DFT results

Compound, Symmetry, Case, Theory, Ballistic conductance per unit area across the (001) plane [×10¹⁵ S/m²], Ballistic conductance per unit area across the (100) plane [×10¹⁵ S/m²], Ballistic conductance per unit area across the (110) plane [×10¹⁵ S/m²], Ballistic conductance per unit area across the (101) plane [×10¹⁵ S/m²], Ballistic conductance per unit area across the (111) plane [×10¹⁵ S/m²]
Be1 Pd2, No. 139, cell and coordinates from the r²SCAN meta-GGA, LAK, 0.754, 0.842, 0.832, 0.820, 0.836